First-principles data

Compound; Symmetry; System; Functional; Substitution energy [eV]
Hg2Mo2O7; P2/c; Pt substituting for Hg, 1 in 8; PET-OMAD-S (machine-learned potential); 1.4